Task: estimate the r2SCAN result for CaLa4Si3O13 (P6_3).
Answer: E_f -3.57 eV per atom

Task: estimate the r2SCAN result for GaAlS3 (Pnma).
Answer: principal component of the electric field gradient at the gallium site -0.83 ×10²¹ V/m², EFG asymmetry parameter η at the Ga site 0.85, Ga quadrupolar coupling constant CQ (absolute value) 3.44 MHz, highest nuclear quadrupole resonance frequency of gallium 1.92 MHz, principal component of the electric field gradient at the aluminum site -0.62 ×10²¹ V/m² and EFG asymmetry parameter η at the Al site 0.55

Q: What does r2SCAN give for NaCaRhH6 (F-43m)?
A: The highest nuclear quadrupole resonance frequency of hydrogen is 0.055 MHz.

Q: What does r2SCAN give for Nb12Pd3In (Pmmm)?
A: The colour parameter L* is 85, the CIELAB a* (+ red, − green) is 0.00, the CIELAB b* is 0.00 and the CIELAB chroma is 0.00.

Q: What does r2SCAN give for LaPd4CuZn2 (R-3m)?
A: The reflectivity (450 nm) is 50 %, the reflectivity (550 nm) is 59 %, the reflectivity (633 nm) is 62 % and the reflectivity (650 nm) is 63 %.

Task: estimate the r2SCAN+U+rVV10 shifted to the HSE06 gap result for cobalt dioxide (C2/m).
Answer: 589 nm index of refraction with vibration direction nearly normal to (001) 2.56, n (λ = 589 nm, E at 3° to a) 3.43 and n (E ∥ b, λ = 589 nm) 3.44

Task: estimate the r2SCAN+rVV10 result for NaTlCe2Te4 (P2/m).
Answer: shortest Ce–Te distance 3.18 Å, shortest Na–Te distance 3.35 Å and shortest Tl–Te distance 3.39 Å

Q: What does r2SCAN give for Li4InOsO6 (C2)?
A: The electron effective mass along b is 3.5 mₑ, the electron effective mass at 16° from the c axis is 5.9 mₑ and the mn* at 16° to the bc-plane normal is 12 mₑ.

Task: estimate the r2SCAN+rVV10 result for La2SnAs (Cmcm).
Answer: density of states at the Fermi level 0.50 per eV per atom

Q: What does r2SCAN+rVV10 give for KLi3Pa2Se6 (C2/m)?
A: The net magnetization is 0.00 μB/atom.

Q: What does r2SCAN give for Y2Ni4Al5 (Fmmm)?
A: The interband imaginary permittivity ε″ at 0.5 eV is 84, the interband imaginary permittivity ε″ at 0.75 eV is 45, the interband imaginary permittivity ε″ at 1 eV is 31, the interband imaginary permittivity ε″ at 1.25 eV is 26, the interband imaginary permittivity ε″ at 1.5 eV is 21 and the interband imaginary permittivity ε″ at 2 eV is 17.

Q: What does HSE06 give for Li2BaGeTeS3 (Cm)?
A: The computed Eg (direct) is 2.38 eV, the bandgap calculated with spin–orbit coupling (SOC) is 2.34 eV and the computed lowest direct bandgap including spin-orbit interaction is 2.34 eV.